When the (010) Ta3VO8 surface (space group #8) (top layer a half-occupied layer of Ta3VO8, then Ta3VO8) is calculated with r²SCAN, the average surface energy is 1.05 J m⁻² and the mean tensile surface stress τ (in-plane average) is 0.6 N/m.

When the (101) AgCuIn2Se4 surface (space group #82) (top layer Se, then In, from the bulk band edges) is calculated with HSE, the electron affinity (EA) is 5.02 eV.

We ran r²SCAN on a neutral vacancy on the palladium sublattice in Pd20Te7 (space group #148) (Pd-rich chemical potential, lattice site 6c, frac. coords. [0, 0, 0.38]) and found that its E_form is 0.21 eV.

When the (100) Sr2PdZn3Ga4 surface (space group #115) (top layer SrZn2Ga2, then SrPdZnGa2) is calculated with r²SCAN, the workfunction is 3.75 eV.

We ran r2SCAN+rVV10 on a neutral vacancy on the indium sublattice in CdInPS (space group #160) (In-rich limit) and found that its E_form is 4.80 eV.

When a substitutionally disordered alloy of (BixSb1−x)2S3 (x = 0.896) (space group #62) is calculated with HSE, the calculated energy gap including spin-orbit interaction is 1.49 eV, the calculated direct band gap is 2.05 eV, the calculated band-gap bowing is 0.69 eV and the band gap bowing with SOC is 0.83 eV.

When Pu4Fe3Al16 (space group #123) is calculated with r²SCAN, the shortest Fe–Al bond length is 2.36 angstrom, the distance between nearest aluminum atoms is 2.66 angstrom and the shortest Pu–Al bond length is 3.01 angstrom.

We ran HSE on a vacancy on the sulfur sublattice in Rb2Hg3S4 (space group #72) and found that its (2+/0) transition level above the valence band is 1.12 eV and its (2+/0) transition level below the conduction band is 1.60 eV.